Calculations on Nb4CN4 in #87 with LDA (remark: doubtful: it includes the strain energy of another functional's geometry) yield a ΔE_mix vs. I4/m Nb4N5 and I4/m Nb4C5 of 7.615 meV per atom.